Computed values

r2SCAN+rVV10 predicts that Ge$_2$TeSe$_2$S$_4$ (space group C2/m) has a density of 4.566 g/cm³, a mean distance to the nearest neighbour of 2.479 Å, a lattice constant a of 15.74 Å, a lattice constant b of 3.600 Å, a lattice constant c of 7.405 Å and a β of the conventional cell of 104.3 °.
r²SCAN predicts that Y$_4$P$_2$TeSe (space group C2/m) has a density of 5.217 g/cm³, a mean distance to the nearest neighbour of 2.842 Å, a lattice constant a of 28.68 Å, a lattice constant b of 4.062 Å, a lattice constant c of 7.035 Å and a β of the conventional cell of 104.2 °.
r²SCAN predicts that Cu$_2$Ni$_3$Pd$_2$ (space group Cm) has a density of 10.05 g/cm³, a mean distance to the nearest neighbour of 2.499 Å, a lattice constant a of 8.143 Å, a lattice constant b of 3.692 Å, a lattice constant c of 5.737 Å and a β of the conventional cell of 98.45 °.
HSE06+D3 gives TeP$_2$O$_6$Cl$_2$ (space group P$\bar{3}$) a density of 2.681 g/cm³, a mean distance to the nearest neighbour of 1.659 Å, a lattice constant a of 5.148 Å, a lattice constant c of 9.618 Å and a mean distance from Cl to its nearest neighbour of 1.983 Å.
r²SCAN gives Ta$_4$CoIr$_3$Ge$_4$ (space group R3m) a density of 12.64 g/cm³, a mean distance to the nearest neighbour of 2.519 Å, a lattice constant a of 8.485 Å, a lattice constant c of 10.43 Å, a mean distance from Co to its 8 nearest neighbours of 2.535 Å and a mean distance from Ir to its 8 nearest neighbours of 2.627 Å.
r²SCAN predicts that PdPt$_3$Te$_8$ (space group R$\bar{3}$) has a density of 9.654 g/cm³, a mean distance to the nearest neighbour of 2.734 Å, a lattice constant a of 9.444 Å, a lattice constant c of 11.44 Å and a mean distance from Te to its 4 nearest neighbours of 2.826 Å.
r²SCAN predicts that CoRhCu2Al4 (space group #35) has a density of 6.497 g/cm³, a mean distance to the nearest neighbour of 2.506 Å, a mean distance from Rh to its 14 nearest neighbours of 2.722 Å and a mean distance from Co to its 14 nearest neighbours of 2.712 Å.
r²SCAN gives VCr$_2$Fe$_6$ (space group Immm) (remark: doubtful) a density of 7.486 g/cm³, a mean distance to the nearest neighbour of 2.493 Å, a lattice constant a of 2.918 Å, a lattice constant b of 8.488 Å, a lattice constant c of 8.777 Å and a mean distance from Cr to its 8 nearest neighbours of 2.513 Å.